Simulation summary

| formula | space group | case | functional | result |
|---|---|---|---|---|
| zinc telluride(110) slab | - | 4.4 Å slab | GGA-PBE | mean NN distance 2.595 Å; vertical distance between the film's topmost and bottommost nuclei 2.633 Å; minimum interatomic distance 2.595 Å |
| S₄Ta₂Zn | P-3m1 | free-standing 2D crystal, 1-layer-thick film | PBE+D3(BJ) | mean NN distance 2.476 Å; height difference Δz between the highest and lowest atoms 9.259 Å; unit-cell parameter a 3.370 Å |
| NbW(010) slab | Cmmm | 4.5 Å slab | DFT-LDA | mean NN distance 2.649 Å; vertical distance between the film's topmost and bottommost nuclei 2.262 Å; minimum interatomic distance 2.532 Å |
| ordered Cd₀.₅Zn₀.₅O(11-20) slab | P3m1 | 5.1 Å slab | GGA-PBEsol | mean NN distance 1.955 Å; vertical distance between the film's topmost and bottommost nuclei 3.622 Å; minimum interatomic distance 1.858 Å |
| IrLaP(110) slab | I4₁md | 5.8 Å slab | r²SCAN | mean NN distance 2.511 Å; vertical distance between the film's topmost and bottommost nuclei 4.236 Å; minimum interatomic distance 2.273 Å |
| NaNbSeS | P-6m2 | (11-20) surface, 8.5 Å film | DFT-LDA | mean NN distance 2.518 Å; vertical distance between the film's topmost and bottommost nuclei 7.489 Å; minimum interatomic distance 2.355 Å |
| MoW₂(10-10) slab | P-3m1 | 7.7 Å slab | GGA-PBEsol | mean NN distance 2.575 Å; vertical distance between the film's topmost and bottommost nuclei 6.075 Å; minimum interatomic distance 2.542 Å |
| GeMoSi(100) slab | I4mm | 6.6 Å slab | GGA-PBE | mean NN distance 2.579 Å; vertical distance between the film's topmost and bottommost nuclei 5.095 Å; minimum interatomic distance 2.531 Å |
| CaCdO₈S₂(010) slab | Amm2 | 10.4 Å slab | GGA-PBEsol | mean NN distance 1.623 Å; vertical distance between the film's topmost and bottommost nuclei 9.300 Å; minimum interatomic distance 1.464 Å |
| Mo3TlTe3 | P63/m | (0001) surface, 11.5 Å film | GGA-PBE | mean NN distance 2.823 Å; vertical distance between the film's topmost and bottommost nuclei 9.453 Å; minimum interatomic distance 2.475 Å |
| ordered InP₀.₈Sb₀.₂(11-20) slab | R3m | 8.5 Å slab | GGA-PBEsol | mean NN distance 2.555 Å; vertical distance between the film's topmost and bottommost nuclei 7.808 Å; minimum interatomic distance 2.514 Å |
| AuIn₂Sb₂(001) slab | P2/c | 11.4 Å slab | GGA-PBEsol | mean NN distance 2.757 Å; vertical distance between the film's topmost and bottommost nuclei 10.53 Å; minimum interatomic distance 2.694 Å |
| WMoSi4 | - | (100) film, about 8 Å thick ({001} on the underlying tetragonal axes), with Al for the outermost Si | GGA-PBE | mean NN distance 2.604 Å; height difference Δz between the highest and lowest atoms 6.608 Å; nearest-neighbour separation between a substitutional atom and the host film 2.628 Å |
| Hf2ZrSe6 | C2/m | sheet, 3 layers | PBE+D3(BJ) | mean NN distance 2.671 Å; height difference Δz between the highest and lowest atoms 15.34 Å; average spacing between adjacent layers 6.076 Å |
| Cu₅Zn₂(11-20) slab | R-3m | 6.6 Å slab | GGA-PBE | mean NN distance 2.507 Å; vertical distance between the film's topmost and bottommost nuclei 5.542 Å; minimum interatomic distance 2.444 Å |
| Sb4SSeTe4 | Pm | sheet, 1 layer | PBE+D3(BJ) | mean NN distance 2.894 Å; height difference Δz between the highest and lowest atoms 7.319 Å; unit-cell parameter a 4.137 Å; b 7.169 Å |
| 4H-niobium diselenide | - | free-standing 2D crystal, 5-layer slab | PBE+D3(BJ) | mean NN distance 2.591 Å; height difference Δz between the highest and lowest atoms 28.00 Å; average spacing between adjacent layers 6.154 Å |
| AlLa₂PtSi₂(100) slab | Imm2 | 8.5 Å slab | GGA-PBE | mean NN distance 2.672 Å; vertical distance between the film's topmost and bottommost nuclei 6.873 Å; minimum interatomic distance 2.398 Å |
| WZ aluminum arsenide(10-10) slab | - | 6.9 Å slab | GGA-PBEsol | mean NN distance 2.409 Å; vertical distance between the film's topmost and bottommost nuclei 5.144 Å; minimum interatomic distance 2.370 Å |
| nickel monoaluminide(10-10) slab | R-3m | 5.5 Å slab | GGA-PBE | mean NN distance 2.418 Å; vertical distance between the film's topmost and bottommost nuclei 4.759 Å; minimum interatomic distance 2.362 Å |
| Al₅GaN₆ | - | thin (10-10)-oriented layer, ~9 Å slab cut parallel to {11-20} of the hexagonal parent structure, with Sc occupying the outermost Al sites | GGA-PBEsol | mean NN distance 1.920 Å; height difference Δz between the highest and lowest atoms 8.209 Å; nearest-neighbour separation between a substitutional atom and the host film 2.020 Å |
| Cu3Au-type HfRh₃(111) slab | - | 9.1 Å slab | GGA-PBE | mean NN distance 2.699 Å; vertical distance between the film's topmost and bottommost nuclei 6.721 Å; minimum interatomic distance 2.692 Å |
| Ga2PAs | P3m1 | (11-20) surface, 5.9 Å film | GGA-PBEsol | mean NN distance 2.356 Å; vertical distance between the film's topmost and bottommost nuclei 4.449 Å; minimum interatomic distance 2.305 Å |
| ordered MgSn₀.₅Si₀.₅N₂(100) slab | I-4 | 4.7 Å slab | GGA-PBE | mean NN distance 1.904 Å; vertical distance between the film's topmost and bottommost nuclei 2.543 Å; minimum interatomic distance 1.750 Å |
| monoclinic CoGe | C2/m | (100) surface, 11.4 Å film | GGA-PBEsol | mean NN distance 2.347 Å; vertical distance between the film's topmost and bottommost nuclei 10.07 Å; minimum interatomic distance 2.283 Å |
| HfO₄Sn(100) slab | Cmmm | 10.1 Å slab | DFT-LDA | mean NN distance 2.005 Å; vertical distance between the film's topmost and bottommost nuclei 9.244 Å; minimum interatomic distance 1.946 Å |
| ordered In₀.₅Al₀.₅N(11-20) slab | P3m1 | 6.6 Å slab | GGA-PBEsol | mean NN distance 1.903 Å; vertical distance between the film's topmost and bottommost nuclei 5.317 Å; minimum interatomic distance 1.810 Å |
| ordered WGe₀.₅Si₁.₅(010) slab | Amm2 | 11.5 Å slab | GGA-PBE | mean NN distance 2.559 Å; vertical distance between the film's topmost and bottommost nuclei 9.843 Å; minimum interatomic distance 2.501 Å |
| S₅SeSn₃ | Cm | free-standing 2D crystal, 1-layer-thick film | PBE+D3(BJ) | mean NN distance 2.596 Å; height difference Δz between the highest and lowest atoms 3.149 Å; unit-cell parameter a 3.693 Å; b 19.15 Å |
| N₂NbV(11-20) slab | P-6m2 | 8.6 Å slab | GGA-PBEsol | mean NN distance 2.010 Å; vertical distance between the film's topmost and bottommost nuclei 7.151 Å; minimum interatomic distance 1.885 Å |
| CdPbS₂(10-10) slab | R-3m | 5.8 Å slab | GGA-PBEsol | mean NN distance 2.561 Å; vertical distance between the film's topmost and bottommost nuclei 4.820 Å; minimum interatomic distance 2.433 Å |
| α-copper indium diselenide(110) slab | - | 4.1 Å slab | GGA-PBE | mean NN distance 2.456 Å; vertical distance between the film's topmost and bottommost nuclei 2.696 Å; minimum interatomic distance 2.347 Å |